intermetallic CuAgIn4Sn4 in Amm2 by SOGGA (remark: doubtful: the cell and its end members may not have kept one structure) => enthalpy of mixing ΔH_mix from the Fmm2 end members AgIn2Sn2 and CuIn2Sn2 11.18 meV atom⁻¹